amorphous InGaZnO4, 11 O atoms (those within 4 Å of the defect) at an O vacancy (charge +2; the missing O was bonded to 2 In and 2 Zn; nearest metals Zn at 2.2 Å, In at 2.3 Å, In at 2.4 Å, Zn at 2.5 Å and Zn at 3.4 Å) by r²SCAN (remark: not checked against measurements; a learned potential made the glass; without the cell's charged background, about 0.2 eV higher per unit of positive charge) → site-averaged initial-state O 1s CLBE shift relative to the same sites without the defect 0.31 eV
Ga₂O₃ in the amorphous phase, 14 O atoms (those within 4 Å of the defect) at an O vacancy (charge +2; the missing O was bonded to 3 Ga; nearest metals Ga at 1.9 Å, Ga at 2.1 Å, Ga at 2.3 Å, Ga at 3.0 Å and Ga at 3.1 Å) by r²SCAN (remark: not checked against measurements; a learned potential made the glass; includes a lasting rearrangement of the glass; without the cell's charged background, about 0.2 eV higher per unit of positive charge) → site-averaged initial-state O 1s CLBE shift relative to the same sites without the defect 0.00 eV
amorphous InGaZnO_x (In/Ga/Zn molar ratio 1/3/2), 12 O atoms (those within 4 Å of the defect) at an O vacancy holding one H (charge +1; as H on metal; the missing O was bonded to 2 Ga and 1 Zn; nearest metals Ga at 2.0 Å, Ga at 2.0 Å, Zn at 2.9 Å, Ga at 3.2 Å and Ga at 3.3 Å) by r²SCAN (remark: not checked against measurements; a learned potential made the glass; without the cell's charged background, about 0.2 eV higher per unit of positive charge) → site-averaged initial-state O 1s CLBE shift relative to the same sites without the defect 0.13 eV
Al₂SiO₅ layer on the (0001) surface of GaN, model's 2 O atoms bonded to two Al in the amorphous Al2SiO5 in a stack by PBEsol on HSE06 geometries (remark: atoms' shifts narrowly missed their lab check; one small model of the interface) → average initial-state O 1s core-level shift relative to the mean binding energy inside the amorphous Al₂SiO₅ -1.31 eV, minimum initial-state ΔBE(O 1s) vs. mean line in the a-Al₂SiO₅ interior -1.33 eV, maximum initial-state O 1s core-level shift relative to the mean line inside the amorphous Al₂SiO₅ -1.30 eV
amorphous InGaZnO_x (In/Ga/Zn molar ratio 5/1/3), 12 O atoms (those within 4 Å of the defect) at an O vacancy (charge +2; the missing O was bonded to 2 In and 1 Zn; nearest metals Zn at 2.0 Å, In at 2.4 Å, In at 2.5 Å, In at 3.4 Å and In at 3.5 Å) by r²SCAN (remark: not checked against measurements; a learned potential made the glass; without the cell's charged background, about 0.2 eV higher per unit of positive charge) → site-averaged initial-state O 1s CLBE shift relative to the same sites without the defect 0.09 eV
a-GaZnO (Ga:Zn = 1:1), 14 O atoms (those within 4 Å of the defect) at an O vacancy (charge +2; the missing O was bonded to 1 Ga and 3 Zn; nearest metals Ga at 2.1 Å, Zn at 2.2 Å, Zn at 2.2 Å, Zn at 2.2 Å and Ga at 3.0 Å) by r²SCAN (remark: not checked against measurements; a learned potential made the glass; includes a lasting rearrangement of the glass; without the cell's charged background, about 0.2 eV higher per unit of positive charge) → site-averaged initial-state O 1s CLBE shift relative to the same sites without the defect 0.15 eV
amorphous InGaZnO_x (In/Ga/Zn molar ratio 4/1/1), 13 non-hydroxyl O atoms (those within 4 Å of the defect) at interstitial H (charge +1; as a hydroxyl; nearest metals Zn at 2.2 Å, Zn at 2.3 Å, In at 2.7 Å, In at 2.7 Å and In at 2.8 Å) by r²SCAN (remark: not checked against measurements; a learned potential made the glass; includes a lasting rearrangement of the glass; without the cell's charged background, about 0.2 eV higher per unit of positive charge) → site-averaged initial-state O 1s CLBE shift relative to the same sites without the defect 0.11 eV
amorphous In-Ga-Zn oxide (In:Ga:Zn = 1:1:2), 11 non-hydroxyl O atoms (those within 4 Å of the defect) at interstitial H (charge -1; as a hydroxyl; nearest metals Ga at 2.4 Å, In at 2.6 Å, Zn at 2.9 Å, Ga at 3.1 Å and Ga at 3.3 Å) by r²SCAN (remark: not checked against measurements; a learned potential made the glass; metals trap two of the electrons, and in HSE06 such forms are almost never as stable as charge +1; includes a lasting rearrangement of the glass; without the cell's charged background, about 0.2 eV higher per unit of positive charge) → site-averaged initial-state O 1s CLBE shift relative to the same sites without the defect -0.07 eV